{"formula": "free-standing SLG", "case": "recoil ejection of C from the surface, kick 25° from the outward normal at a random open azimuth to the C atom, which has 3 C-C bonds to the surface and is outermost, 3.91 nm² cell at 0 K, one trajectory after a recoil of 22.07 eV", "xc": "r2SCAN molecular dynamics", "rise of the C (at 35.94 fs) [Å]": 3.52, "rise of the C (at 44.63 fs) [Å]": 4.02}